DFT results

formula	system	method	remark	result
gas-phase reaction B(OtBu)3 + H2O → B(OH)(OtBu)2 + tBuOH	-	r2SCAN-D4//PBE0-D3(BJ)	not checked against measurements	molar enthalpy of reaction, Δ_rH_m, at 298 K -1.6 kJ mol⁻¹
clean NiSi(010) (Pnma setting, b the shortest axis)	Mo atom (in C5MoO5; bonded to 5 C, and to Si and 2 Ni of the surface) of reacted Mo(CO)6 (split into C5MoO5 (on Ni and Si) and CO (on Ni)), coverage 0.89 per nm²	RPBE ΔSCF on r2SCAN+rVV10 geometries	not checked against measurements; the thin slab distorts; the surface is metastable, as it has a lower form; other products may be lower; less sure for a transition metal in a compound	vacuum-referenced Mo 3d5/2 binding-energy shift from Mo bonded to 6 C in gas-phase molybdenum hexacarbonyl (using the adsorbate-free surface's work function) -2.05 eV
wurtzite AlN doped with Ca on 6.25% of cation sites and charge-compensated by vacancies on 2.08% of the N sites	stress-free, one quasi-random Al45Ca3N47 cell	r2SCAN+rVV10	-	effective CN of Al 3.9; mean bond length at Al sites 1.890 Å; effective CN of Ca 3.6; mean bond length at Ca sites 2.246 Å; effective CN of N 3.8; mean bond length at N sites 1.894 Å
gas-phase reaction BiH2(SMe) → BiH + MeSH	-	r2SCAN-D4//PBE0-D3(BJ)	not checked against measurements; the products need a change of spin	ΔH^‡(298 K), single step 106.6 kJ mol⁻¹
organosilicate glass (SiCOH) with one methyl group to three Si (modelled as Si30C10O55H30)	reaction Si-O + HF → Si-F + H-O of one molecule with one Si-O bond, at one 1.64 Å bond picked for a low transition state, with the attacked Si bonded to 3 O and 1 C, and the leaving O to 2 Si at an angle of 124° to the bond, at the transition state	r2SCAN+rVV10	the glass is a bond-switching model	imaginary frequency ν‡ with the rest of the glass network frozen 419 cm-1; d(Si–O) between the attacked and leaving atoms 1.79 Å; r(Si_attacked–F_molecule) 1.98 Å; separation of the migrating hydrogen from the molecule-derived fluorine 1.27 Å; interatomic distance between the departing O and the migrating H 1.11 Å
dissociative (e,2e) ionization of gas-phase Sb(OH) to Sb⁺ and neutral OH	-	PBE0-D3(BJ)//ωB97X-D3(BJ)	not checked against measurements; an atom's spin-orbit lowering may be too small	thermochemical threshold E$_{th}$(0 K) 11.73 eV
gaseous BH2(SiMe3)⁺	doublet, rearranged, cation of: (trimethylsilyl)borane	ωB97X-D3(BJ)	-	ZPE 3.595 eV
elementary step SiF$_3$* → SiF$_2$* + F* on the Ni-terminated (100) surface of δ-Ni$_2$Si (axes b < a < c)	-	RPBE//rev-vdW-DF2	-	activation energy from the adsorbed reactant 0.98 eV